compound  system  functional  remark  quadrupole coupling C_Q of ¹⁷O [MHz]  field-gradient asymmetry η
amorphous InGaZnO4 of low density (4.75 g/cm³)  O atom (bonded to 2 Ga and 1 Zn; 2.70 Å from the defect) at interstitial H (charge -1; as H on metal; nearest metals Ga at 1.6 Å, Ga at 2.0 Å, Ga at 2.8 Å, Zn at 3.3 Å and In at 3.4 Å)  r2SCAN  such values missed their lab check; a learned potential made the glass; usually not the lowest form at this charge  4.46  0.51